{"formula": "NpSn3", "sg": "No. 221", "xc": "DFT-r2SCAN", "density ρ [g cm⁻³]": 9.60}
{"formula": "BaMgZn2Ga", "sg": "Imm2", "xc": "DFT-r2SCAN", "unscreened Drude plasma energy [eV]": 4.44, "unscreened plasma energy (minimum over polarisation directions) [eV]": 4.05, "lowest-energy plasmon [eV]": 10.77, "Q_LSP (−ε′/ε″) at 633 nm": 0.07, "solar absorptance at zero transmittance [%]": 40, "daylight transmittance of a 10 nm film [%]": 24}
{"formula": "NiRhIr2", "sg": "No. 25", "xc": "DFT-r2SCAN", "nickel 3d occupation number per atom": 8.8, "occupied Ni 3d band center relative to the Fermi level [eV]": -1.95, "rhodium 4d occupation number per atom": 8.2, "occupied Rh 4d band center relative to the Fermi level [eV]": -3.19, "iridium 5d occupation number per atom": 7.8, "occupied Ir 5d band center relative to the Fermi level [eV]": -3.95}
{"formula": "C8H15ClN2O", "sg": "P-1", "xc": "r2SCAN+rVV10", "average Bader charge of C [e]": 0.42, "average Bader charge of H [e]": 0.08, "average Bader charge of O [e]": -1.14, "average Bader charge of N [e]": -1.33, "average Bader charge of Cl [e]": -0.80}